Calculated properties

At the rev-vdW-DF2 level, cyclo[C(CH₃)N(CH₃)SiH₂N(CH₃)] species on mixed Ni/Si-terminated NiSi(010) (indexed in the b < a < c cell) shows a d_C–C of the adsorbed species of 1.51 Å, a longest C–N bond in the adsorbed species of 1.51 Å, a longest N–Si bond in the adsorbed species of 2.21 Å and a longest Si–H bond in the adsorbed species of 1.66 Å. At the rev-vdW-DF2 level, CH₃CNCH₂ on θ-CuAl₂(101), Al/Cu termination shows a d_C–C of the adsorbed species of 1.50 Å.